DFT results

According to PBE+D3(BJ), 2H-WSe2 ((0001) in-plane biaxial strain of +1.6%) has an energy relative to the unstrained structure of 7.001 meV per atom and an avg. in-plane stress (+ = tension) of 3.508 GPa.